Formula	Space group	System	Functional	Density of states within about 0.2 eV of the Fermi energy [states/eV per atom]
PtTe(11-20) surface	#166	5.9 Å film	DFT (PBE)	0.611
IrCu2Al3	Cmmm	-	r2SCAN meta-GGA	0.228